Simulation summary

Ta2CrS6 (P-31m) was studied in r2SCAN meta-GGA (remark: doubtful: it includes the strain energy of another functional's geometry), where its energy of mixing from TaS2 and CrS2 in the P-3m1 structure equals -168.7 meV/atom.